First-principles data

formula & space group & system & method & remark & minimum principal component of the elastic dipole tensor (positive = expansive) [eV] & middle principal value of the elastic dipole tensor P$_{ij}$ (positive = expands the crystal) [eV] & elastic dipole tensor, max. principal value (> 0 for expansion) [eV] \\
\hline
alpha-molybdenum disilicide & I4/mmm & cobalt dopant on a molybdenum site & DFT-PBEsol & not checked against measurements & -6.7 & -4.5 & -4.5 \\